Na2CeCuF8 [P-1]
functional: r2SCAN+U
formation energy: -3.1 eV per atom

Ti₃ZnC [Pm-3m]
functional: r2SCAN
formation energy: -0.6 eV per atom